{"formula": "MgO", "sg": "#225", "case": "H(i)–F(O) center, charge +1, spin 1/2, about C3v symmetry, nucleus: F with 1 H at 1.98 Å and 3 Mg at 2.05 Å, part of the defect, 1.98 Å from the atom with the most spin", "xc": "PBEsol on HSE06 geometries", "remark": "this charge is never the stable one; in a test radical the isotropic part was over 25% off the all-electron value", "isotropic ¹⁹F hyperfine coupling constant [MHz]": 559, "¹⁹F axial hyperfine parameter (A∥ − a_iso)/2 [MHz]": 94.2}